Calculated properties

| compound | system | method | remark | result |
|---|---|---|---|---|
| bare, unpassivated (001) surface of the monoclinic polymorph of HfO2 | C atom (bonded to H, 2 C and Ru, and to Hf of the surface; one of 2 alike) of intact adsorbed RuCp2, adsorption density 0.95 nm⁻² | HSE06 ΔSCF on r2SCAN+rVV10 geometries | not checked against measurements; the surface is metastable, as it has a lower form; a bond of the surface opens | core-level C 1s binding-energy shift (relative to C bonded to H, 2 C and Ru in gaseous RuCp2) 0.66 eV |
| hydroxylated α-Al2O3(0001) surface with 15.3 bridging OH groups per nm² | C atom (in a molecule with no bond to the surface; bonded to 3 H and C; one of 2 alike) of intact adsorbed tricarbonyl(2,3-dimethylbutadiene)ruthenium, adsorption density 0.73 nm⁻² | PBEsol ΔSCF on r2SCAN+rVV10 geometries | not checked against measurements | core-level C 1s binding-energy shift (relative to C bonded to 3 H and C in gaseous Ru(dmbd)(CO)3) -1.70 eV |
| a-SiO2 (4.1 F/nm²) | C atom (bonded to 3 H and Al; one of 2 alike) of intact adsorbed AlMe2Cl, adsorption density 0.69 nm⁻² | PBEsol ΔSCF on r2SCAN+rVV10 geometries | not checked against measurements; one small patch, and a learned potential made the glass; the surface is metastable, as it has a lower form; at best metastable, as a reacted form is lower | core-level C 1s binding-energy shift (relative to C bonded to 3 H and Al in gaseous AlMe2Cl) -0.92 eV |
| F-covered Si(100)-p(2×1) with all dimers doubly occupied (one F per dimer Si) | C atom (in C5H2F6O2; bonded to O and 2 C) of reacted hexafluoroacetylacetone (enol) (inserted into a surface Si-Si bond), adsorption density 0.85 nm⁻² | PBEsol ΔSCF on r2SCAN+rVV10 geometries | not checked against measurements; other products may be lower | core-level C 1s binding-energy shift (relative to C bonded to O and 2 C in gaseous Hhfac, 1.23, 1.43 and 1.54 Å from its heavy neighbours) -1.91 eV |
| bare Mo(110) slab | C atom (bonded to 3 H and C; one of 8 alike) of intact adsorbed Hf(OiPr)4, adsorption density 0.65 nm⁻² | r2SCAN ΔSCF on r2SCAN+rVV10 geometries | not checked against measurements | core-level C 1s binding-energy shift (relative to C bonded to 3 H and C in gaseous Hf(OiPr)4, after adding the adsorbate-free surface's work function) -0.66 eV; initial-state part of the C 1s shift (relative to C bonded to 3 H and C in gaseous Hf(OiPr)4, after adding the adsorbate-free surface's work function) 1.33 eV; final-state (screening) part of the C 1s shift (relative to C bonded to 3 H and C in gaseous Hf(OiPr)4, after adding the adsorbate-free surface's work function) -1.99 eV |